## product complex of the gas-phase ligand exchange Ru(C2H5)Cp(CO)2 + AlI3 → RuCpI(CO)2 + Al(C2H5)I2, in the singlet electronic state
ωB97M-V//ωB97X-D3(BJ) results
remark: not checked against measurements
ΔH(298 K) relative to separated reactants: -111.6 kJ/mol

## reactant complex of the gas-phase abstraction Ir(MeCp)(chd) + H → Ir(cyclo[CH2CHCHCHCHCH])(MeCp) + H2, doublet; chd: 1,3-cyclohexadiene
r2SCAN-D4//ωB97X-D3(BJ) results
remark: not checked against measurements
ΔH(298 K) relative to separated reactants: -124.4 kJ/mol

## product complex (PC) for the abstraction InCl₃(g) + SiH₃(g) → InCl₂(g) + SiH₃Cl(g), in the doublet electronic state
r2SCAN-D4//ωB97X-D3(BJ) results
remark: not checked against measurements
ΔH(298 K) relative to separated reactants: -121.9 kJ/mol

## the product complex of the gas-phase ligand exchange WCl5 + Si2H6 → WHCl4 + SiH3SiH2Cl, doublet
PBE0-D3(BJ)//ωB97X-D3(BJ) results
remark: not checked against measurements; strong spin-orbit coupling is left out
ΔH(298 K) relative to separated reactants: -24.8 kJ/mol